Within RPBE, a 2D sheet of MoS₂ (biaxially strained in plane by +1.2%) is found to have an E_vac − E_CBM of 4.4 eV.